r2SCAN+rVV10 gives Ti2NbS6 [C2/m] a geometric thickness of one layer (without vdW radii) of 2.96 Å, a layer strain upon isolation from the bulk of 0.0 %, a centre-to-centre layer separation in the crystal of 5.97 Å and a shortest interlayer contact of 3.59 Å.
r2SCAN+rVV10 gives MnTe2 [P-3m1] a geometric thickness of one layer (without vdW radii) of 3.15 Å, a layer strain upon isolation from the bulk of -3.2 %, a centre-to-centre layer separation in the crystal of 5.94 Å and a shortest interlayer contact of 3.71 Å.